{"formula": "Sr4Mg5La", "sg": "P4/mmm", "xc": "DFT-PBEsol", "average DOS within approximately ±0.2 eV of the Fermi level [states/eV per atom]": 0.886}
{"formula": "Pb2CGe", "sg": "#160", "xc": "DFT-r2SCAN", "average DOS within approximately ±0.2 eV of the Fermi level [states/eV per atom]": 0.225, "Fermi-surface average of v_F [10⁵ m/s]": 5.654}
{"formula": "CaRh2Si2", "sg": "#139", "xc": "DFT-HSE06", "average DOS within approximately ±0.2 eV of the Fermi level [states/eV per atom]": 0.231}
{"formula": "Co5Ni(10-10)", "sg": "#189", "case": "7.4 Å thick", "xc": "BEEF-vdW", "average DOS within approximately ±0.2 eV of the Fermi level [states/eV per atom]": 1.143, "highest spin magnetic moment among all atomic sites [Bohr magnetons]": 1.890}
{"formula": "V5Al3", "sg": "#119", "xc": "DFT-HSE06", "average DOS within approximately ±0.2 eV of the Fermi level [states/eV per atom]": 0.413}
{"formula": "Au5Zn2", "sg": "C2/c", "case": "(001) surface, 7.3 Å film", "xc": "vdW-DF2", "remark": "doubtful", "average DOS within approximately ±0.2 eV of the Fermi level [states/eV per atom]": 0.285}
{"formula": "Co3Pt3Ni", "sg": "R3m", "case": "(11-20) surface, 6.6 Å film", "xc": "GAM", "average DOS within approximately ±0.2 eV of the Fermi level [states/eV per atom]": 1.232, "electron spin polarization in an energy window around E_F [%]": -68.06, "highest spin magnetic moment among all atomic sites [Bohr magnetons]": 2.123}
{"formula": "Hf3MnIr2(110)", "sg": "#123", "case": "4.6 Å thick", "xc": "DFT-PBEsol", "remark": "doubtful", "average DOS within approximately ±0.2 eV of the Fermi level [states/eV per atom]": 0.870, "electron spin polarization in an energy window around E_F [%]": -23.86}
{"formula": "SrCaAuAg(110)", "sg": "#216", "case": "5.2 Å thick", "xc": "MS0", "remark": "doubtful", "average DOS within approximately ±0.2 eV of the Fermi level [states/eV per atom]": 0.714}
{"formula": "SrCu2Si2", "sg": "I4/mmm", "case": "(100) surface, 4.1 Å film", "xc": "r2SCAN+D3(BJ)-ATM+SOC", "average DOS within approximately ±0.2 eV of the Fermi level [states/eV per atom]": 0.599}
{"formula": "HoTiGe(100)", "sg": "#129", "case": "4.0 Å thick", "xc": "DFT-PBEsol", "average DOS within approximately ±0.2 eV of the Fermi level [states/eV per atom]": 2.363, "electron spin polarization in an energy window around E_F [%]": -55.61, "highest spin magnetic moment among all atomic sites [Bohr magnetons]": 3.487}
{"formula": "Hf4AlC2Te(11-20)", "sg": "#187", "case": "6.7 Å thick", "xc": "optB88-vdW", "average DOS within approximately ±0.2 eV of the Fermi level [states/eV per atom]": 0.668}
{"formula": "GeSeTe", "sg": "P3m1", "xc": "HSE06+D3(BJ)", "average DOS within approximately ±0.2 eV of the Fermi level [states/eV per atom]": 0.390, "Fermi-surface average of v_F [10⁵ m/s]": 6.860}
{"formula": "HfNb2Sb", "sg": "Cmcm", "case": "(001) surface, 7.1 Å film", "xc": "HISS", "average DOS within approximately ±0.2 eV of the Fermi level [states/eV per atom]": 0.624}
{"formula": "RhSn2(111)", "sg": "#225", "case": "10.9 Å thick", "xc": "DFT-r2SCAN", "average DOS within approximately ±0.2 eV of the Fermi level [states/eV per atom]": 0.566}
{"formula": "SrAgIn(10-10)", "sg": "#189", "case": "13.5 Å thick", "xc": "DFT-HSE06", "average DOS within approximately ±0.2 eV of the Fermi level [states/eV per atom]": 0.511}
{"formula": "La2Sb", "sg": "I4/mmm", "xc": "WC", "average DOS within approximately ±0.2 eV of the Fermi level [states/eV per atom]": 1.376}
{"formula": "NiAuZn3(010)", "sg": "#11", "case": "3.7 Å thick", "xc": "DFT-r2SCAN", "average DOS within approximately ±0.2 eV of the Fermi level [states/eV per atom]": 0.411}
{"formula": "AgIn4(110)", "sg": "#139", "case": "7.0 Å thick", "xc": "SCAN+rVV10", "remark": "doubtful", "average DOS within approximately ±0.2 eV of the Fermi level [states/eV per atom]": 0.411}
{"formula": "WCo2Ni", "sg": "#119", "xc": "DFT (LDA)", "average DOS within approximately ±0.2 eV of the Fermi level [states/eV per atom]": 1.263, "Fermi-surface average of v_F [10⁵ m/s]": 1.685, "electron spin polarization in an energy window around E_F [%]": -33.47, "highest spin magnetic moment among all atomic sites [Bohr magnetons]": 0.424}
{"formula": "Rb2CrCl4(100)", "sg": "#139", "case": "9.9 Å thick", "xc": "TM", "average DOS within approximately ±0.2 eV of the Fermi level [states/eV per atom]": 0.156, "electron spin polarization in an energy window around E_F [%]": 100, "highest spin magnetic moment among all atomic sites [Bohr magnetons]": 3.803}
{"formula": "ZrAuGa(001)", "sg": "#62", "case": "11.8 Å thick", "xc": "WC", "average DOS within approximately ±0.2 eV of the Fermi level [states/eV per atom]": 0.859}
{"formula": "Ti2Fe3Pt4(001)", "sg": "#12", "case": "23.0 Å thick", "xc": "DFT-r2SCAN", "remark": "doubtful", "average DOS within approximately ±0.2 eV of the Fermi level [states/eV per atom]": 0.653, "electron spin polarization in an energy window around E_F [%]": -22.76, "highest spin magnetic moment among all atomic sites [Bohr magnetons]": 3.338}
{"formula": "Ba3RuN3(0001)", "sg": "#176", "case": "8.2 Å thick", "xc": "r2SCAN+SOC", "average DOS within approximately ±0.2 eV of the Fermi level [states/eV per atom]": 1.107}